r²SCAN gives HfZrSnN (hafnium zirconium tin nitride) (space group P-6m2, no. 187) a unit-cell parameter a of 3.280 Å and a cell length c of 14.56 Å.
r²SCAN gives InGa6P7 (indium gallium phosphide) (space group R3m, no. 160) a unit-cell parameter a of 3.898 Å and a cell length c of 67.04 Å.
r²SCAN predicts that intermetallic Zr6AgIn (space group Pm-3, no. 200) has a unit-cell parameter a of 5.589 Å.
When Zn2GeO4 (R-3) is measured, a = 14.233, c = 9.526 Å (undoped, XRD Rietveld refinement) and the density is 4.82 g/cm³ (hexagonal). r²SCAN predicts that willemite-type Zn2GeO4 has a unit-cell parameter a of 14.25 Å, a cell length c of 9.515 Å, a ρ_calc of 4.777 g/cm^3, an average distance from each atom to its closest neighbor of 1.807 Å and an average distance from Zn to its 4 nearest neighbors of 1.951 Å.
r²SCAN predicts that a gallium atom occupying an aluminum lattice site in AlIn2BP4 (space group Amm2, no. 38) (site fraction 1/4) has a unit-cell parameter a of 3.833 Å, a unit-cell edge length b of 7.662 Å, a cell length c of 11.16 Å, an average of the 4 shortest interatomic distances from the doping site of 2.352 Å and a relative variation of the volume per atom of -0.072 %.
r²SCAN predicts that a nickel atom occupying a cadmium lattice site in chalcopyrite CdSiP2 (site fraction 1/10) has a unit-cell parameter a of 5.660 Å, a cell length c of 10.37 Å, an average of the 4 shortest interatomic distances from the doping site of 2.269 Å and a relative variation of the volume per atom of -2.276 %.
r²SCAN predicts that intermetallic Ag2InGa2Sn3 (space group C222, no. 21) (remark: doubtful: the k-mesh, or the interpolation on it, may be too coarse) has a unit-cell parameter a of 6.376 Å, a unit-cell edge length b of 8.491 Å and a cell length c of 6.567 Å.
When MoN (P63mc) is measured, a = 5.725, c = 5.608 Å (hexagonal, superstructure cell with doubled axes). r²SCAN predicts that δ-MoN (space group P63mc, no. 186) has a unit-cell parameter a of 5.735 Å and a cell length c of 5.642 Å.
GGA-PBEsol predicts that intermetallic Au3Ag2Sn2 (space group C2/m, no. 12) has a unit-cell parameter a of 10.00 Å, a unit-cell edge length b of 4.165 Å and a cell length c of 6.554 Å.
r²SCAN gives intermetallic NiAgIn4 (space group P4/mmm, no. 123) a unit-cell parameter a of 4.442 Å and a cell length c of 6.560 Å.
r²SCAN gives Sr substituting for Y in β-Y2Si2O7 (space group C2/m) (1 in 6) a unit-cell parameter a of 6.915 Å, a unit-cell edge length b of 9.153 Å, a cell length c of 4.734 Å, an average of the 6 shortest interatomic distances from the doping site of 2.528 Å and a relative variation of the volume per atom of 2.425 %.
r2SCAN+D3(BJ) predicts that VNCl4 (space group P-1, no. 2) has a unit-cell parameter a of 5.890 Å, a unit-cell edge length b of 7.069 Å and a cell length c of 7.616 Å.
r²SCAN gives an iron atom occupying a tungsten lattice site in WSi2O6 (space group C2/c, no. 15) (site fraction 1/4) a unit-cell parameter a of 9.778 Å, a unit-cell edge length b of 8.593 Å, a cell length c of 5.220 Å, an average of the 6 shortest interatomic distances from the doping site of 2.073 Å and a relative variation of the volume per atom of 1.702 %.
r2SCAN+rVV10 predicts that an oxygen atom occupying a fluorine lattice site (site 3 of 3) in Ge2SnF8 (space group C2/m, no. 12) (site fraction 1/24) has a unit-cell parameter a of 9.309 Å, a unit-cell edge length b of 7.067 Å, a cell length c of 5.011 Å, an average of the 2 shortest interatomic distances from the doping site of 1.860 Å and a relative variation of the volume per atom of -3.861 %.
GGA-PBEsol gives a film with its surfaces parallel to the (100) planes of intermetallic Rh2AgSn2 (~11 Å thick, indexed on the ordered crystal's axes) a unit-cell parameter a of 3.075 Å, a unit-cell edge length b of 7.502 Å, an average distance from each atom to its closest neighbor of 2.703 Å and a separation of the outermost nuclei along the surface normal of 9.788 Å.
r²SCAN gives CaRhGa3 (space group I4mm) a unit-cell parameter a of 4.226 Å and a cell length c of 10.67 Å.
r²SCAN gives HfNbTi3C5 (hafnium niobium titanium carbide) (space group I4mm, no. 107) a unit-cell parameter a of 3.141 Å and a cell length c of 22.07 Å.
r²SCAN gives Ga substituting for Al (site 2 of 7) in InAl7As8 (space group R3m) (1 in 21) a unit-cell parameter a of 4.049 Å, a cell length c of 79.49 Å, an average of the 4 shortest interatomic distances from the doping site of 2.471 Å and a relative variation of the volume per atom of -0.007 %.
r²SCAN predicts that a chromium atom occupying a molybdenum lattice site in MoN2 (molybdenum nitride) (space group P-6m2, no. 187) (site fraction 1/12) has a unit-cell parameter a of 2.892 Å, a cell length c of 3.861 Å, an average of the 6 shortest interatomic distances from the doping site of 2.025 Å and a relative variation of the volume per atom of -1.331 %.
r2SCAN+D3(BJ) predicts that a fluorine atom occupying an oxygen lattice site (site 1 of 4) in CdSn3O4 (cadmium tin oxide) (space group P21/m, no. 11) (site fraction 1/16) has a unit-cell parameter a of 7.788 Å, a unit-cell edge length b of 3.696 Å, a cell length c of 9.525 Å, an average of the 4 shortest interatomic distances from the doping site of 2.406 Å and a relative variation of the volume per atom of -1.257 %.
In experiments on NbSe2 (P63/mmc), a = 3.444, c = 12.552 Å (2Ha-NbS2 type). r2SCAN+D3(BJ) predicts that 2H-NbSe2 (space group P63/mmc) has a unit-cell parameter a of 3.458 Å and a cell length c of 12.92 Å.
r²SCAN gives intermetallic Au8Ag3Al2 (space group Cmmm, no. 65) (remark: doubtful: the k-mesh, or the interpolation on it, may be too coarse) a unit-cell parameter a of 7.450 Å, a unit-cell edge length b of 15.03 Å and a cell length c of 4.271 Å.
HSE06 gives a nitrogen atom occupying an oxygen lattice site (3-fold site) in La2NaC3O9F (space group P-6m2, no. 187) (site fraction 1/27) a unit-cell parameter a of 5.103 Å, a cell length c of 8.715 Å, a d_avg (doped site to nearest atom) of 1.312 Å and a relative variation of the volume per atom of 0.548 %.
r2SCAN+D3(BJ) gives I substituting for Br in AuSe6Br2 (space group P-1) (1 in 6) a unit-cell parameter a of 4.334 Å, a unit-cell edge length b of 7.796 Å, a cell length c of 8.072 Å, a d_avg (doped site to nearest atom) of 2.759 Å and a relative variation of the volume per atom of 1.306 %.